First-principles data

Formula; Symmetry; Functional; Remark; Result; experiment
Y2Bi2O7; Cm; r²SCAN; -; "high-frequency dielectric constant 5.08; refr. index 2.25; double refraction 0.133; sub-bandgap reflectance 0.149; electronic polarizability volume 21.9 Å³ per formula unit; ωLO,max 645 1/cm"; -
Ce2N2Se; P-3m1; r²SCAN; -; "high-frequency dielectric constant 11.7; ε_ionic 21.3; refr. index 3.42; double refraction 0.089; sub-bandgap reflectance 0.300; electronic polarizability volume 17.4 Å³ per formula unit"; -
Sr7ZrSi6O21; R-3; HSE; -; "high-frequency dielectric constant 2.79; refr. index 1.67; double refraction 0.003; sub-bandgap reflectance 0.063; electronic polarizability volume 45.4 Å³ per formula unit"; -
AgHg3SbO6; #167; r²SCAN; -; "high-frequency dielectric constant 4.80; ε_ionic 7.06; refr. index 2.19; double refraction 0.134; sub-bandgap reflectance 0.139; electronic polarizability volume 22.6 Å³ per formula unit"; -
ScGeSbO6; #102; r²SCAN; -; "high-frequency dielectric constant 4.20; ε_ionic 9.87; refr. index 2.05; double refraction 0.107; sub-bandgap reflectance 0.118; electronic polarizability volume 12.1 Å³ per formula unit"; -
Ge3Sb2O9; #176; HSE; -; "high-frequency dielectric constant 3.41; refr. index 1.85; double refraction 0.061; sub-bandgap reflectance 0.088; electronic polarizability volume 21.9 Å³ per formula unit"; -
GaN; #136; HSE; -; "high-frequency dielectric constant 4.96; refr. index 2.23; double refraction 0.003; sub-bandgap reflectance 0.145; electronic polarizability volume 3.23 Å³ per formula unit"; "GaN (P63mc): refractive index = 2.6 (near the band-gap wavelength); GaN (wurtzite, P63mc): electronic permittivity = 5.35 (high-frequency)"
Cu2NiO2; C2/c; r²SCAN+U and PBEsol+U; -; "high-frequency dielectric constant 8.34; ε_ionic 2.16; refr. index 2.89; double refraction 0.139; sub-bandgap reflectance 0.236; electronic polarizability volume 10.6 Å³ per formula unit"; -
Sr5Bi2O2; #123; HSE; -; "high-frequency dielectric constant 7.30; refr. index 2.70; double refraction 0.221; sub-bandgap reflectance 0.211; electronic polarizability volume 41.5 Å³ per formula unit"; -
PrSF; #129; r²SCAN; -; "high-frequency dielectric constant 5.31; ε_ionic 9.56; refr. index 2.30; double refraction 0.263; sub-bandgap reflectance 0.156; electronic polarizability volume 7.80 Å³ per formula unit"; refractive index = 2.1 (at 589 nm, middle principal value)
Sr2PtRuO6; C2/m; HSE; -; "high-frequency dielectric constant 7.01; refr. index 2.65; double refraction 0.678; sub-bandgap reflectance 0.204; electronic polarizability volume 21.6 Å³ per formula unit"; -
LaCu2O4; #15; r²SCAN and HSE06; -; "high-frequency dielectric constant 5.81; ε_ionic 7.64; refr. index 2.41; double refraction 0.544; sub-bandgap reflectance 0.171; electronic polarizability volume 12.4 Å³ per formula unit"; -
LaVF5; #15; r²SCAN+U and HSE06; -; "high-frequency dielectric constant 2.20; ε_ionic 4.30; refr. index 1.48; double refraction 0.038; sub-bandgap reflectance 0.038; electronic polarizability volume 8.06 Å³ per formula unit"; -
Ba2ErCl7; #14; r²SCAN and r²SCAN+rVV10; -; "high-frequency dielectric constant 3.18; ε_ionic 5.54; refr. index 1.78; double refraction 0.021; sub-bandgap reflectance 0.079; electronic polarizability volume 27.4 Å³ per formula unit"; -
Ca2SeS; R-3m; HSE; -; "high-frequency dielectric constant 4.72; refr. index 2.17; double refraction 0.004; sub-bandgap reflectance 0.137; electronic polarizability volume 13.0 Å³ per formula unit"; -
Lu2ZnO4; #12; HSE; -; "high-frequency dielectric constant 3.63; refr. index 1.91; double refraction 0.059; sub-bandgap reflectance 0.097; electronic polarizability volume 10.4 Å³ per formula unit"; -
K3Ta3O6(BO3)2; #189; HSE; -; "high-frequency dielectric constant 3.64; refr. index 1.91; double refraction 0.045; sub-bandgap reflectance 0.097; electronic polarizability volume 29.3 Å³ per formula unit"; -
Li2ZnCl4; Pnma; HSE; -; "high-frequency dielectric constant 2.80; refr. index 1.67; double refraction 0.040; sub-bandgap reflectance 0.063; electronic polarizability volume 12.8 Å³ per formula unit"; -
CuScTe2; #160; HSE; -; "high-frequency dielectric constant 10.3; refr. index 3.20; double refraction 0.172; sub-bandgap reflectance 0.275; electronic polarizability volume 18.8 Å³ per formula unit"; -
ZnGe(PO4)2; C2/m; r²SCAN; -; "high-frequency dielectric constant 3.05; ε_ionic 9.44; refr. index 1.75; double refraction 0.040; sub-bandgap reflectance 0.074; electronic polarizability volume 12.5 Å³ per formula unit"; -
Ba3CaTiWO9; #186; HSE; -; "high-frequency dielectric constant 3.86; refr. index 1.96; double refraction 0.028; sub-bandgap reflectance 0.106; electronic polarizability volume 26.1 Å³ per formula unit"; -
Y2Pd2O5; #84; r²SCAN; -; "high-frequency dielectric constant 6.51; ε_ionic 10.9; refr. index 2.55; double refraction 0.396; sub-bandgap reflectance 0.191; electronic polarizability volume 17.3 Å³ per formula unit"; -
Ba2SrCaS4; #10; r²SCAN and r²SCAN+rVV10; -; "high-frequency dielectric constant 4.49; ε_ionic 7.56; refr. index 2.12; double refraction 0.010; sub-bandgap reflectance 0.129; electronic polarizability volume 29.5 Å³ per formula unit"; -
YBiO4; #88; r²SCAN; has imaginary modes; "high-frequency dielectric constant 5.44; refr. index 2.33; double refraction 0.088; sub-bandgap reflectance 0.160; electronic polarizability volume 11.3 Å³ per formula unit; ωLO,max 651 1/cm"; -
MgScGaO4; #74; r²SCAN; -; "high-frequency dielectric constant 3.72; ε_ionic 7.92; refr. index 1.93; double refraction 0.031; sub-bandgap reflectance 0.101; electronic polarizability volume 8.66 Å³ per formula unit"; -
K2AlF5·H2O; #63; r²SCAN; -; "high-frequency dielectric constant 1.96; ε_ionic 3.96; refr. index 1.40; double refraction 0.012; sub-bandgap reflectance 0.028; electronic polarizability volume 7.83 Å³ per formula unit"; -
Sr3SF3; #148; r²SCAN; -; "high-frequency dielectric constant 4.19; ε_ionic 5.53; refr. index 2.05; double refraction 0.031; sub-bandgap reflectance 0.118; electronic polarizability volume 19.0 Å³ per formula unit"; -
RbYTe2; #194; r²SCAN and r²SCAN+rVV10; -; "high-frequency dielectric constant 5.80; ε_ionic 5.31; refr. index 2.41; double refraction 0.330; sub-bandgap reflectance 0.171; electronic polarizability volume 21.6 Å³ per formula unit"; -
GaCrO3; #15; r²SCAN+U and HSE06; -; "high-frequency dielectric constant 4.09; ε_ionic 5.12; refr. index 2.02; double refraction 0.107; sub-bandgap reflectance 0.114; electronic polarizability volume 6.38 Å³ per formula unit"; -
IO2; #14; HSE; -; "high-frequency dielectric constant 4.78; refr. index 2.19; double refraction 0.368; sub-bandgap reflectance 0.139; electronic polarizability volume 6.32 Å³ per formula unit"; -
Cs2UO2Br4; P21/c; HSE; -; "high-frequency dielectric constant 2.95; refr. index 1.72; double refraction 0.085; sub-bandgap reflectance 0.070; electronic polarizability volume 27.7 Å³ per formula unit"; -
IrGeP; #31; r²SCAN; -; "high-frequency dielectric constant 19.8; ε_ionic 9.26; refr. index 4.45; double refraction 0.702; sub-bandgap reflectance 0.401; electronic polarizability volume 9.83 Å³ per formula unit"; -